DFT results

| Crystal | System | Theory | Remark | Result |
|---|---|---|---|---|
| InAs (indium arsenide) | antimony on the indium site, charge +2 | DFT (r2SCAN) | - | d_Sb–As (4 nearest As) 2.65 angstrom |
| the third transition state in the aqueous cleavage of the Si-O bond of Si(OH)2F-OSiH3 (a cluster model of SiO2) by two HF | 3 further explicit waters, etchant at 1 mol/L, its parts already together, associative path; at this point: Si-O breaks and H transfer | ωB97M-V/SMD//B3LYP-D4 | - | Wiberg bond order (WBO) of the silicon–oxygen bond to the leaving group 0.22; intrinsic atomic orbital partial charge on the central silicon atom 2.01 e; IAO atomic charge on the departing O atom -0.90 e |
| a-Si3N4 slab terminated by NH2 (4.3 nm⁻²) and NH (4.3 nm⁻²) | reaction [C11H19O2]* + MoCl5 → Cl* + [C11H19O2]MoCl4 at a full inhibitor layer of 2,2,6,6-tetramethyl-3,5-heptanedione (enol) (bound by Hthd + NH2* → C11H19O2* + NH3; 1.7 per nm²), 1.16 nm² cell, gas at 10 Pa | transition-state theory on rev-vdW-DF2//r²SCAN+rVV10 | not checked against measurements; a structure isn't fully relaxed; from a constrained structure, not a true saddle; its edge-sharing tetrahedra may be unusually reactive; its electronic state is in doubt; one patch of a glass that a learned potential made; the slab has a lower form; with estimated vibrations | log10 of the first-order rate constant for reaction of the adsorbed species, in s⁻¹, at 400 °C -28.3 |
| surface reaction MoO2Br2* + B* ⟶ MoO2Br* + BBr* on the Mo(110) slab | - | harmonic transition-state theory on r²SCAN+rVV10//rev-vdW-DF2 | the same calculation in rev-vdW-DF2 missed its lab check on barriers | 200 °C forward rate constant per site at unit coverages, log10(k/s⁻¹) 1.1; 300 °C forward rate constant per site at unit coverages, log10(k/s⁻¹) 3.1; 400 °C forward rate constant per site at unit coverages, log10(k/s⁻¹) 4.6; lg(k_rev/s⁻¹) at 300 °C, site-normalised, unit coverages 9.3 |